GFN1-xTB (tight binding) predicts that 6H-SiC (P63mc) (+2.4% biaxial strain in the (11-20) plane, other dimensions held) has a hole mass (harmonic mean over directions) of 1.004 m_e. In the lab, SiC (6H, P63mc) shows a hole mass of 1 m_e (p-type, Hall measurements).
SCAN predicts that lead zirconate titanate 50/50 (Pb₂ZrTiO₆) (Pmm2) (-1.5% isotropic strain within the (001) plane) (remark: doubtful) has a hole mass (harmonic mean over directions) of 0.521 m_e.
LDA gives Mg₂PtO₄ (Imma) (uniaxial [001] strain of -1.5%) a hole mass (harmonic mean over directions) of 1.540 m_e, an energy relative to the unstrained cell of 0.809 meV/atom and a uniaxial stress, positive in tension of -1.411 GPa.
PW91 gives CdZn₄S₅ (R3m) a hole mass (harmonic mean over directions) of 0.544 m_e.
GGA-PBE gives SrAl₂ZrO₆ (P4/mmm) (at 4 GPa) a hole mass (harmonic mean over directions) of 0.761 m_e.
r²SCAN predicts that lead(II) zirconate (PbZrO₃) (Pm3̄m) (at 5 GPa) (remark: doubtful) has a hole mass (harmonic mean over directions) of 0.484 m_e.
GLLB-SC predicts that HfPN₃ (Amm2) (remark: doubtful) has a hole mass (harmonic mean over directions) of 0.986 m_e.
LDA predicts that h-boron nitride (P6₃/mmc) (+1% isotropic strain within the (0001) plane) (remark: doubtful) has a hole mass (harmonic mean over directions) of 0.928 m_e.
GGA-PBEsol predicts that Zn3SeTe2 (C222) (remark: doubtful) has a hole mass (harmonic mean over directions) of 0.336 m_e.
GGA-PBEsol predicts that anatase TiO2 (I41/amd) (+3% biaxial strain in the (100) plane, other dimensions held) (remark: doubtful) has a hole mass (harmonic mean over directions) of 1.470 m_e. In experiments on unstrained TiO2 (anatase, I41/amd), the hole mass is 0.8 m_e.
GGA-PBEsol gives Li₂TaNbO₆ (Pmm2) (remark: doubtful) a hole mass (harmonic mean over directions) of 1.530 m_e.
MS2 predicts that wurtzite AlSb (P63mc) (+0.75% biaxial strain in the (0001) plane) has a hole mass (harmonic mean over directions) of 0.260 m_e, an energy relative to the unstrained cell of 1.290 meV/atom and a mean in-plane stress, positive in tension of 0.947 GPa. Measurements on unstrained AlSb (F-43m) find a hole mass of 0.4 m_e.